Calculated properties

[G0W0 with the Wannier-Mott model (from r2SCAN)] Ga3SiCN3 (space group Pm) (remark: with the binding by the Wannier-Mott model): computed Eg^opt (G0W0+BSE) = 4.03 eV, lowest zero-momentum exciton energy EX (G0W0/BSE) = 4.03 eV
[G0W0 with the Wannier-Mott model (from r2SCAN)] InS (space group Pnnm) (remark: estimated for the indirect exciton, with the direct one at 2.62 eV, and with the binding by the Wannier-Mott model): computed Eg^opt (G0W0+BSE) = 2.30 eV [expt.: band gap = 2.07 eV (β, orthorhombic, indirect)]
[G0W0 with the Bethe-Salpeter equation (from r2SCAN)] BaSeO3 (space group P21/m): computed Eg^opt (G0W0+BSE) = 5.45 eV, lowest zero-momentum exciton energy EX (G0W0/BSE) = 5.45 eV, computed excitonic binding energy entering the optical bandgap = 1.10 eV
[G0W0 with the Bethe-Salpeter equation (from r2SCAN)] MgZnSnO4 (space group Imma): computed Eg^opt (G0W0+BSE) = 4.36 eV, lowest zero-momentum exciton energy EX (G0W0/BSE) = 4.41 eV, computed excitonic binding energy entering the optical bandgap = 0.27 eV
[G0W0 with the Bethe-Salpeter equation (from r2SCAN)] silicon(IV) oxide (space group Cm): computed Eg^opt (G0W0+BSE) = 7.75 eV, lowest zero-momentum exciton energy EX (G0W0/BSE) = 7.75 eV, computed excitonic binding energy entering the optical bandgap = 2.06 eV [expt.: SiO2 (quartz, P3121): band gap = 9.0 eV (approximate)]